Calculated properties

## CaZn5 (space group Pnma)
r2SCAN results
free-carrier plasma frequency: 3.75 eV
RMS Fermi velocity: 5.05 ×10⁵ m/s
interconnect figure of merit ρλ: 20.1 ×10⁻¹⁶ Ω m²
lowest plasma frequency ωp: 3.06 eV
maximum plasma energy ħω_p: 4.25 eV
ρλ product along the best axis: 16.5 ×10⁻¹⁶ Ω m²

## ScGa2AlS6 (space group C2/c)
r2SCAN results
theoretical VBM–CBM gap: 1.6 eV

## Ca3Ag(CO3)4 (space group C2)
r2SCAN results
Ag atomic magnetic moment μ(Ag): 0.27 Bohr magnetons

## La4AgSnO (space group Cmcm)
r2SCAN results
occupation n_5d per La atom: 2.0
La 5d-band center vs. EF (occupied states): -1.73 eV
occupation n_4f per La atom: 0.1
La 4f-band center vs. EF (occupied states): -2.20 eV
occupation n_4d per Ag atom: 9.7
Ag 4d-band center vs. EF (occupied states): -4.98 eV

## Y2In3Ga2 (space group Cmmm)
r2SCAN results
free-carrier plasma energy without interband screening: 4.68 eV
smallest eigenvalue of the unscreened plasma frequency tensor: 3.47 eV
lowest volume plasmon energy Ep: 12.86 eV
−Re(ε)/Im(ε) at a wavelength of 633 nm: 0.31
opaque-surface solar absorptance α_sol: 34 %
visible light transmittance of a 10 nm film: 19 %

## BiSb2Te3 (space group P-3m1)
r²SCAN+rVV10 results
Sb 5p-band center vs. EF (occupied states): -3.76 eV
occupation n_5s per Te atom: 1.9
Te 5s-band center vs. EF (occupied states): -11.65 eV
occupation n_5p per Te atom: 4.3
Te 5p-band center vs. EF (occupied states): -3.17 eV

## YMg2Pt3 (space group P4/mmm)
r2SCAN results
free-carrier plasma energy without interband screening: 6.13 eV
smallest eigenvalue of the unscreened plasma frequency tensor: 5.31 eV
lowest volume plasmon energy Ep: 13.75 eV
−Re(ε)/Im(ε) at a wavelength of 633 nm: 0.75
opaque-surface solar absorptance α_sol: 31 %
visible light transmittance of a 10 nm film: 31 %

## Ca6Co3FeO12 (space group C2)
r²SCAN+U shifted to the HSE06 gap results
zero-frequency electronic refractive index: 2.11
high-frequency dielectric constant ε∞: 4.44
589 nm refractive index: 2.20
double refraction at long wavelengths: 0.197
optical birefringence at 589 nm: 0.262
optical absorption edge at 1 μm⁻¹ (direct transitions only): 2.82 eV

## InWO4Cl (space group C2/m)
r2SCAN results
electron effective mass along b: 1.7 m_e
electron mass 3° off the c-axis: 3.0 m_e
electron effective mass m* along a direction tilted 3° from the reciprocal axis a*: 7.0 m_e

## Na2Mn3Cl8 (space group R-3m)
r²SCAN+U results
avg. Bader charge (Na): 0.89 e
avg. Bader charge (Mn): 1.46 e
avg. Bader charge (Cl): -0.77 e

## YMgCuAu (space group F-43m)
r2SCAN results
N_4d(EF) of Y in states/(eV·Y atom): 1.14
N_3d(EF) of Cu in states/(eV·Cu atom): 0.10
N_5d(EF) of Au in states/(eV·Au atom): 0.074

## RbAg2AsS4 (space group I222)
r²SCAN+rVV10 results
theoretical minimum direct band gap: 0.96 eV

## Fr2BiInI6 (space group Fm-3m)
HSE06 results
theoretical VBM–CBM gap: 0.4 eV

## Y2Rh4ZnGe3 (space group P-4m2)
r2SCAN results
avg. Bader charge (Y): 1.81 e
avg. Bader charge (Rh): -0.94 e
avg. Bader charge (Zn): 0.21 e
avg. Bader charge (Ge): -0.03 e

## LaRuP (space group P213)
r2SCAN results
shortest Ru–P bond length: 2.29 angstrom
shortest La–P bond length: 3.07 angstrom

## YAgSe2 (space group P3m1)
r²SCAN+rVV10 results
avg. Bader charge (Ag): 0.34 e
avg. Bader charge (Y): 1.96 e
avg. Bader charge (Se): -1.15 e